DFT-r2SCAN gives K2GeF4 (space group Cmcm) a splitting of the top two valence bands of 1.70 eV.
DFT-r2SCAN gives Tl2Mg(SeO3)2 (space group R-3m) a splitting of the top two valence bands of 0.47 eV.
r2SCAN+rVV10 predicts that CsZnGaBr4 (space group #11) has a splitting of the top two valence bands of 0.19 eV.
r2SCAN+rVV10 gives C14H12N6O6Zn (space group #14) a splitting of the top two valence bands of 0.00 eV.
DFT-r2SCAN gives Rb2ThMo3O12 (space group #15) a splitting of the top two valence bands of 0.00 eV.
DFT-r2SCAN gives ordered Ba0.8Sr0.2SnO3 (space group #166) a splitting of the top two valence bands of 0.00 eV.
DFT-r2SCAN gives Na5TlS4 (space group P21/m) a splitting of the top two valence bands of 0.17 eV.
r2SCAN+rVV10 gives CsLi2Br2Cl (space group #63) a splitting of the top two valence bands of 0.00 eV.
r2SCAN+U predicts that SrNiF6 (space group #166) has a splitting of the top two valence bands of 0.33 eV.
r2SCAN+rVV10 gives RbIn3Br4 (space group #65) a splitting of the top two valence bands of 0.96 eV.
r2SCAN+rVV10 predicts that Cs2AgVS4 (space group #70) has a splitting of the top two valence bands of 0.00 eV.
DFT-r2SCAN gives CaSnO2S (space group #99) a splitting of the top two valence bands of 0.00 eV.